Computed values

| Crystal | Space group | System | Method | Remark | Result |
|---|---|---|---|---|---|
| TiCuGeSi | P4/nmm, #129 | neutral Si vacancy, 32-atom cell | r2SCAN meta-GGA | - | average DOS within approximately ±0.4 eV of the Fermi level 0.459 states/eV per atom |
| Mg2YNi | Cmcm, #63 | - | DFT (PBEsol) | without LO-TO splitting | maximum zone-center phonon frequency (no LO-TO splitting) 279 cm⁻¹ |
| In2Al2Te5S | Cm | - | r²SCAN+D3(BJ)-ATM | - | electron band mass 0.56 m0 |
| IrPt4Ni5 | P4/mmm | - | HSE06 hybrid DFT | - | computed energy band gap 0.00 eV |
| V3SiC | Pnma | (001) surface, 22.2 Å film | PET-OMAD-S (machine-learned potential) | - | surface energy σ 2.72 J/m^2 |
| K2Na2HgAs2 | R-3m | - | DFT (PBEsol) | - | electron band mass 0.23 m0 |
| Sr2Ir4GeSb3 | P-4m2 | neutral Sb vacancy (4-fold site), 30-atom cell | DFT (PBEsol) | doubtful: the average over energy may be far from the value at the Fermi level itself, and can even change the other way | average DOS within approximately ±0.4 eV of the Fermi level 0.522 states/eV per atom |
| Sr2Sc2Ag2Te3Se3 | Amm2, #38 | - | DFT (PBEsol) | - | average volume per atom 25.6 A^3/atom |
| Co3Si | Pmmn | (100) surface, 7.9 Å film | DFT-LDA | - | average DOS within approximately ±0.2 eV of the Fermi level 1.196 states/eV per atom; spin polarization P close to the Fermi level -50.56 %; maximum local spin moment 1.221 μB |
| CaLa2CSn | P4/mmm | neutral N interstitial, 30-atom cell, from the pure elements | DFT-LDA | doubtful: it includes the strain energy of another functional's geometry | formation enthalpy -1.13 eV |
| AuCu7Sn8 | P-3m1, #164 | neutral Cu vacancy (site 4 of 4), 48-atom cell, from the pure elements | r2SCAN meta-GGA | - | formation enthalpy 0.55 eV |
| K3InF4 | R3m, #160 | - | r2SCAN meta-GGA | - | electron band mass 0.74 m0 |
| CrSi2 | Fddd, #70 | - | PET-OMat-S (machine-learned potential) | - | lowest ω_opt(Γ) (< 0 if imaginary) 185.4 cm⁻¹ |
| Zn2Al3 | P-3m1, #164 | - | PET-OMAD-S (machine-learned potential) | - | shear modulus (VRH average) 7.93 GPa; Hill Young's modulus EH 23.03 GPa; C11 102.1 GPa; C12 62.50 GPa; C13 68.39 GPa; C33 109.8 GPa |
| PrNi2Ge2 | I4/mmm, #139 | La replacing Pr, 1 in 5 | DFT (PBEsol) | doubtful | ΔE_sub -0.12 eV |
| Bi2Pt2O7 | Fd-3m, #227 | Cr replacing Pt, 1 in 8 | PBEsol+SOC | doubtful: the moment doesn't fit the electron count, so bands are partly filled on this k-mesh | total magnetization of the cell 2.208 μB; maximum local spin moment 2.344 μB; magnitude of the largest atomic orbital magnetic moment 0.027 μB |